Calculated properties

When the reaction Rh(acac)3* → Rh(acac)2* + acac* on Rh(111) precovered with 5.1 H per nm² (1.57 nm² cell, acac: acetylacetonate) is calculated with rev-vdW-DF2 (remark: DFT didn't follow the whole path), the Rh-O distance in the transition state (breaking bond) is 2.41 Å, the magnitude of the transition state's imaginary frequency (rigid slab) is 141 cm-1, the net Bader charge on the adsorbate in the transition state is -0.81 e and the zero-point correction to the forward barrier is -0.07 eV.
When one Xe atom in amorphous organosilica (SiCOH) with a quarter of its siloxane linkages replaced by Si-CH2-Si (represented by Si32C16O48H32) (at one cell's bottleneck, in a ring of 10 Si, 3 C and 7 O atoms, centred 1.27 Å from the nearest atom of the undisturbed glass, closest contact Xe to H 2.57 Å, at the transition state) is calculated with r2SCAN+rVV10 (remark: the glass is a bond-switching model), the harmonic wavenumber of the guest with the glass held still (highest mode) is 130 cm-1 and the harmonic wavenumber of the guest with the glass held still (2nd highest mode) is 70 cm-1.
When the reaction AlH3(NMe3) → AlH3* + NMe3 (AlH3(NMe3) = trihydrido(trimethylamine)aluminium) on SiOCH model surface of methylated a-SiO2 (2.8 Si-CH3/nm², 1.4 OH/nm²) (1.45 nm² cell, gas at 10 Pa) is calculated with transition-state theory on optB88-vdW//r2SCAN+rVV10 (remark: r2SCAN+rVV10 missed its lab check on sticking probabilities; one patch of a glass that a learned potential made; the saddle may be that of another motion; the slab may have a lower form; with estimated vibrations), the log10 of the rate constant of the reaction from the adsorbed state in s⁻¹ (250 °C) is 3.5.
When a Ga atom (bonded to 4 O; 3.96 Å from the defect) at interstitial H (charge -1; as a hydroxyl; nearest metals Zn at 2.4 Å, Zn at 2.4 Å, Ga at 2.6 Å, In at 2.9 Å and In at 3.5 Å) in low-density a-InGaZnO4 (ρ = 5.24 g/cm³) is calculated with DFT-r2SCAN (remark: such values missed their lab check; a learned potential made the glass; it may ionize in a larger cell; metals trap two of the electrons, and in HSE06 such forms are almost never as stable as charge +1), the quadrupole coupling C_Q of ⁷¹Ga is -13.4 MHz and the field-gradient asymmetry η is 0.11.
We ran transition-state theory on r2SCAN+rVV10 on the reaction [C4H7O]* + Ru(tmm)(CO)3 → [C4H7O]Ru(tmm)(CO)2* + CO (Ru(tmm)(CO)3 = tricarbonyl(trimethylenemethane)ruthenium) at a full inhibitor layer of butanal (bound by butanal → C4H7O* + ½ H2; 4.0 per nm²), less one molecule per cell, on pristine W(110) (1.48 nm² cell, gas at 10 Pa) (remark: not checked against measurements; from a constrained structure, not a true saddle; with estimated vibrations) and found that its log10 of the prefactor of the reaction from the adsorbed state in s⁻¹ (250 °C) is 13.1 and its log10 of the rate constant of the reaction from the adsorbed state in s⁻¹ (250 °C) is 5.8.
When a rutile TiO2 supercell (8 formula units) with 1 Lu and 1 Ta substituting for Ti atoms (lowest arrangement found, stress-free, space group Cm) is calculated with r2SCAN+rVV10 (remark: not checked against measurements), the largest displacement of O from its ideal site is 0.20 Å.
When the reaction O-H* + In(acac)3 → O-In(acac)2* + Hacac (first ligand exchange) on hydroxylated In2O3 (bixbyite) (111), 3.4 bridging OH/nm^2 (1.78 nm² cell) is calculated with ωB97M-V//r2SCAN+rVV10 (remark: not checked against measurements), the adsorption energy before reaction (negative if bound) is -2.14 eV, the reaction energy (from the separated reactants to the separated products) is -0.42 eV, the reaction energy (from the separated reactants to the separated products, at the best site found) is -1.12 eV, the reaction energy (from the separated reactants to the adsorbed products, before desorption) is -1.72 eV and the desorption energy of the gaseous product is 1.31 eV.
When Zr on La's site in hexagonal La2O3 [P-3m1] (in its lowest form at each charge) is calculated with DFT-r2SCAN (remark: not checked against measurements), the lowest principal value of the elastic dipole (positive if it expands the crystal) (charge -1, Fermi level at the valence band top) is -5.2 eV, the middle principal value of the elastic dipole (positive if it expands the crystal) (charge -1, Fermi level at the valence band top) is -0.6 eV and the highest principal value of the elastic dipole (positive if it expands the crystal) (charge -1, Fermi level at the valence band top) is 1.7 eV.
We ran transition-state theory on ωB97M-V//r2SCAN+rVV10 on the reaction N-H* + Si(nPr)Cl3 → N-Si(nPr)Cl2* + HCl (Si(nPr)Cl3 = trichloro(propyl)silane) on non-crystalline Si3N4 with 4.3 surface NH2 and 4.3 surface NH per square nanometer (1.16 nm² cell, gas at 10 Pa) (remark: r2SCAN+rVV10 missed its lab check on sticking probabilities; its edge-sharing tetrahedra may be unusually reactive; one patch of a glass that a learned potential made; the slab has a lower form) and found that its Arrhenius activation energy of the reaction from the adsorbed state (250 °C) is 0.52 eV, its log10 of the rate constant of the reaction from the adsorbed state in s⁻¹ (250 °C) is 5.5, its log10 of the reverse rate constant in s⁻¹ (250 °C) is 8.4 and its log10 of the reaction probability per collision (250 °C) is -5.8.
When an interstitial Ru atom (Ru(i)) in MoC [P-6m2] is calculated with PBEsol on r2SCAN geometries (remark: not checked against measurements), the solution energy (against bulk Ru) is 8.96 eV.
When an Mo self-adatom at a close-packed step on Mo(110), Al impurities filling alternate edge positions is calculated with RPBE (remark: the same calculation in r2SCAN+rVV10 missed its lab check on metal adatoms; the adatom is metastable, as it's lower once it enters or rearranges the surface; the added element's arrangement is assumed), the adsorption energy at the step's foot, from the free atom (negative if bound) is -5.165 eV.
We ran RPBE on rescaled r2SCAN geometries on a freestanding [010]-oriented nanowire, 0.56 nm in diameter, of TiSi [Pnma] (6 atoms per repeat, as Ti3Si3) (remark: not checked against measurements) and found that its excess energy over the bulk crystal (0 K) is 1.328 eV/atom and its excess energy per nominal surface area (0 K) is 1.97 J/m².
When the AbC BcA stacking configuration of the parallel SnSe2-on-ZrSe2 bilayer (sites lettered from the bottom, anions in capitals, strained to a common lattice) is calculated with HSE06-D3(BJ) on r2SCAN+rVV10 geometries (remark: not checked against measurements; sensitive to the layer spacing, which this method didn't relax), the energy relative to AbC AbC stacking is 29.23 meV per unit cell.
When a substitutional Cu atom (Cu(Si)) in diamond cubic Si (charge +1, spin 1, about C3v symmetry, nucleus: Si with 4 Si at 2.36 Å, 7.7 Å from the atom with the most spin, mean of 6 alike) is calculated with PBEsol on HSE06 geometries (remark: the ground state is unsure; the isotropic part lacks core polarization), the isotropic ²⁹Si hyperfine coupling a is -2.00 MHz and the axial ²⁹Si hyperfine coupling b (A∥ = a + 2b) is -1.00 MHz.
When rutile-phase TiO2 containing 2 Al in place of Ti and 1 vacant O site per 16 formula units (lowest arrangement found, (100) film at +2% biaxial strain, space group P1, the ideal rutile cell's axes, single domain at 0 K and fixed strain) is calculated with r2SCAN+rVV10 with PBEsol's Born charges and ε∞ (remark: this method missed its lab check; the rutile cell can't hold a distortion that may lower it; the cell is polar, so this may be a frozen ferroelectric's response; undoped rutile TiO2 comes out much too soft), the mean static permittivity is 101, the static permittivity normal to the film is 80.4, the static permittivity along a is 80.7, the static permittivity along b is 99.8 and the static permittivity along c is 123.
We ran ωB97M-V//ωB97X-D3(BJ) on gaseous W(CH3O)Cl4 and found that its ground-state spin multiplicity is 2.